Computed values

compound; symmetry; case; method; result
NaBiFeTaO₆; R3; -; r2SCAN+U; lowest zone-center optical phonon frequency 96 cm^-1
Tl₂Ni₂O₇; Fd-3m; temperature: 300; DFT-PBEsol; "maximum directional κ_lat at T = 300 K from the phonon BTE with PBEsol force constants 5.48 W/m-K; κl,avg (300 K, isotopically pure, BTE, PBEsol) 5.52 W/m-K; four-phonon scattering fraction for heat-carrying phonons at 300 K (BTE, PBEsol) 13.1 %; mean free path at which the normalised cumulative κph reaches 0.5 at 300 K in PBEsol BTE calculations 34.2 nm; κ_lat (a axis, 300 K, PBEsol BTE) 5.48 W/m-K; b-axis lattice thermal conductivity κ_lat at 300 K (PBEsol, phonon BTE) 5.48 W/m-K"
Sr₄SiAs₄; P-43n; -; r2SCAN+rVV10; mean atomic volume 28.5 Å3/atom
Cs₃Mg₃VW₃O₁₆; R3c; -; r2SCAN+U; theoretical Eg 4.50 eV